Calculated properties

crystal; space group; system; functional; remark; result; experiment
reidite-type HfSiO4; -; -; HSE06; -; calculated bandgap 6.75 eV; HfSiO4 (amorphous): band gap = 6.0 eV
lanthanum uranium oxide La3U2O10; C2/m, monoclinic; (31-2) face; r2SCAN; -; E_surf 0.77 J/m²; -
intermetallic Nb4Ru (01-15); R-3m, rhombohedral; -; r2SCAN; -; E_surf 2.50 J/m²; -
Bi3SbS6 (100); P2_1/m, monoclinic; -; r2SCAN+D4; -; E_surf 0.25 J/m²; -
copper gallium aluminum sulfide Cu2GaAlS4; I-4, tetragonal; -; HSE06+D3; -; "calculated smallest direct band-gap energy Eg,dir 2.80 eV; calculated electronic band gap Eg with SOC included 2.79 eV; density ρ 4.04 g/cc; E_hull (compound itself excluded from the hull) 1 meV per atom"; -
intermetallic Ti2CrRh (102); P4/mmm, tetragonal; -; r2SCAN; -; E_surf 2.30 J/m²; -
barium mercury chromium sulfide Ba17HgCr12S36; P1, triclinic; -; HSE06; -; "density ρ 4.56 g/cc; E_hull (compound itself excluded from the hull) 58 meV per atom"; -
Ho4Ga3Ge; Pmm2; -; r2SCAN; "4f moments left out; the magnetic order is undecided"; "largest site-resolved magnetic moment 0.09 μ_B; magnetisation μ0M 0.07 T; Fermi-level spin polarization magnitude 6 %; lowest energy among non-FM spin configurations, referenced to FM 6 meV per magnetic atom"; -
nickel platinum silicide NiPt3Si4; P2_1/m, monoclinic; -; r2SCAN; -; "density ρ 10.97 g/cc; E_hull (compound itself excluded from the hull) 5 meV per atom; E_coh per atom 5.67 eV atom⁻¹; D(EF) 0.26 per eV per atom"; -
TiHfSi4O12; C2, monoclinic; -; the study of doping limits (r2SCAN, against HSE06's band edges); -; "E_CBM − E_pin for n-type doping -1.00 eV; p-type dopability limit above the valence band edge 1.41 eV"; -
Sc4SeS4; Cm, monoclinic; -; r2SCAN+rVV10; -; "area-weighted mean surface energy from the Wulff construction 0.72 J/m²; fractional area of the dominant set of symmetry-equivalent faces on the Wulff polyhedron 58 %; flatness of the minimum-surface-energy crystal shape 1.147; degree of elongation of the equilibrium particle shape 1.04; Wulff crystal sphericity 0.84; formation energy E_f of 5 nm NPs -2.044 eV atom⁻¹"; -
lithium silver oxide LiAgO; I4/mmm, tetragonal; -; r2SCAN; -; "density ρ 5.48 g/cc; E_hull (compound itself excluded from the hull) -7 meV per atom; E_coh per atom 3.54 eV atom⁻¹"; -
ZrPtSi; Pnma; (013) surface; PBEsol; -; work function Φ 4.27 eV; -
yttrium indium selenide YInSe3; R3m, rhombohedral; neutral Va_Se; r2SCAN+rVV10; -; vacancy-induced Δμ_tot 0.00 μ_B; -
NaYW2O8; C2/m; -; r2SCAN; -; formation enthalpy -2.75 eV atom⁻¹; -
cadmium zinc oxide Cd2ZnO3; Imm2, orthorhombic; (100) face; r2SCAN; -; valence band maximum below the vacuum level 5.75 eV; -